Computed values

Crystal & Space group & Method & Result \\
\hline
C$_{18}$H$_{14}$CuN$_{8}$O$_{8}$S$_{2}$ & P$\bar{1}$ & r²SCAN+rVV10 & shortest N–H distance 1.03 Å; shortest C–H distance 1.08 Å; shortest C–O distance 1.23 Å; shortest C–N distance 1.32 Å; shortest C–S distance 1.72 Å; shortest Cu–N distance 1.95 Å \\
Ni$_{2}$FeS$_{4}$ & Fd$\bar{3}$m & DFT-r2SCAN & shortest Fe–S distance 2.24 Å; shortest Ni–S distance 2.32 Å \\
Ca$_{2}$Sc$_{2}$Sb$_{2}$O & I4/mmm & DFT-r2SCAN & shortest Sc–O distance 2.20 Å; shortest Ca–O distance 2.78 Å; shortest Sc–Sb distance 3.08 Å \\
Tl2CeAs2O6 & C2/m & r²SCAN+rVV10 & shortest As–O distance 1.76 Å; shortest Ce–O distance 2.26 Å; shortest Tl–O distance 2.67 Å \\
C$_{26}$H$_{24}$CdF$_{2}$N$_{8}$O$_{10}$ & P$\bar{1}$ & r²SCAN+rVV10 & shortest O–H distance 0.97 Å; shortest N–H distance 1.02 Å; shortest C–H distance 1.08 Å; shortest C–O distance 1.22 Å; shortest C–N distance 1.32 Å; shortest C–F distance 1.35 Å \\
Pd$_{2}$TiTe$_{3}$ & P2$_{1}$/m & r²SCAN+rVV10 & shortest Pd–Te distance 2.62 Å; shortest Ti–Te distance 2.71 Å \\
LaBi$_{2}$RuO$_{8}$ & Cmmm & DFT-r2SCAN & shortest Ru–O distance 1.79 Å; shortest Bi–O distance 2.18 Å; shortest La–O distance 2.38 Å \\
Tl3(SeO4)2 & R-3m & r²SCAN+rVV10 & shortest Se–O distance 1.63 Å; shortest Tl–O distance 2.56 Å \\
HfFeIr & Imma & DFT-r2SCAN & smallest iron–iron separation d$_{min}$ 2.44 Å; shortest Fe–Ir distance 2.55 Å; shortest Hf–Fe distance 2.90 Å \\
MgAlH$_{5}$ & C222$_{1}$ & DFT-r2SCAN & shortest Al–H distance 1.67 Å; shortest Mg–H distance 1.84 Å \\
MgNi6Al5 & Immm & DFT-r2SCAN & shortest Ni–Al distance 2.46 Å; shortest Mg–Ni distance 2.54 Å \\
BiCu$_{2}$O$_{3}$ & P2$_{1}$/c & DFT-r2SCAN & shortest Cu–O distance 1.82 Å; shortest Bi–O distance 2.28 Å \\
La$_{2}$MgRhO$_{6}$ & P$\bar{1}$ & DFT-r2SCAN & shortest Rh–O distance 1.97 Å; shortest Mg–O distance 2.03 Å; shortest La–O distance 2.39 Å \\
Ba$_{2}$FeCmO$_{6}$ & Fm$\bar{3}$m & r²SCAN+U & shortest Fe–O distance 1.98 Å; Cm–O nearest-neighbor distance 2.18 Å; shortest Ba–O distance 2.94 Å \\
BaPdPtGa$_{3}$ & Cmcm & DFT-r2SCAN & shortest Pt–Ga distance 2.32 Å; shortest Pd–Ga distance 2.33 Å; shortest Ba–Ga distance 3.27 Å \\
AuNb$_{2}$Te$_{4}$ & P3m1 & r²SCAN+rVV10 & shortest Au–Te distance 2.59 Å; shortest Nb–Te distance 2.78 Å \\
Lu$_{2}$FeAl$_{4}$Ge$_{2}$ & I4/mmm & DFT-r2SCAN & shortest Fe–Al distance 2.41 Å; shortest Al–Ge distance 2.81 Å; shortest Lu–Ge distance 2.87 Å \\
Tl₃AsBr₆ & P2₁/c & r²SCAN+rVV10 & shortest As–Br distance 2.65 Å; shortest Tl–Br distance 3.19 Å \\
HoCrB$_{4}$ & Pbam & DFT-r2SCAN & smallest boron–boron separation d$_{min}$ 1.72 Å; shortest Cr–B distance 2.27 Å; shortest Ho–B distance 2.61 Å \\
LaRh6Ge3Si & P-6m2 & DFT-r2SCAN & shortest Rh–Si distance 2.43 Å; shortest Rh–Ge distance 2.50 Å; shortest La–Ge distance 3.14 Å \\
LiPrSn$_{2}$ & Cmcm & DFT-r2SCAN & shortest Li–Sn distance 2.52 Å; shortest Pr–Sn distance 3.42 Å \\
Tl4InSbCl12 & P4/mmm & r²SCAN+rVV10 & shortest Sb–Cl distance 2.39 Å; shortest In–Cl distance 2.50 Å; shortest Tl–Cl distance 3.29 Å \\
Hf2Ru3Sn & P4/mmm & DFT-r2SCAN & shortest Hf–Ru distance 2.78 Å; shortest Ru–Sn distance 2.78 Å \\
MgIn$_{2}$Bi$_{2}$ & Cm & r²SCAN+rVV10 & shortest Mg–Bi distance 2.99 Å; shortest In–Bi distance 3.04 Å; smallest indium–indium separation d$_{min}$ 3.15 Å \\
Na$_{5}$U$_{2}$Cl$_{12}$ & P$\bar{1}$ & r²SCAN+U & shortest U–Cl distance 2.68 Å; shortest Na–Cl distance 2.70 Å \\
Cu$_{3}$InTe$_{4}$ & P$\bar{4}$m2 & r²SCAN+rVV10 & shortest Cu–Te distance 2.53 Å; shortest In–Te distance 2.80 Å \\
Na$_{2}$CuCl$_{4}$ & C2/m & DFT-r2SCAN & shortest Cu–Cl distance 2.28 Å; shortest Na–Cl distance 2.73 Å \\
Fr$_{2}$SeO$_{3}$ & P$\bar{3}$m1 & r²SCAN+rVV10 & shortest O–Se distance 1.70 Å; shortest Fr–O distance 2.96 Å \\
Y$_{3}$Co$_{2}$Si$_{2}$ & Pbcm & DFT-r2SCAN & shortest Co–Si distance 2.36 Å; shortest Y–Co distance 2.73 Å; shortest Y–Si distance 2.86 Å \\
CsRbB2Cl8 & P-3 & r²SCAN+rVV10 & shortest B–Cl distance 1.85 Å; shortest Rb–Cl distance 3.29 Å; shortest Cs–Cl distance 3.63 Å \\
BaTeS$_{2}$O$_{8}$ & C2/m & DFT-r2SCAN & shortest S–O distance 1.45 Å; shortest Te–O distance 2.24 Å; shortest Ba–O distance 2.70 Å \\
BiNi$_{2}$FeO$_{6}$ & R3 & r²SCAN+U & shortest Fe–O distance 1.97 Å; shortest Ni–O distance 2.02 Å; shortest Bi–O distance 2.08 Å \\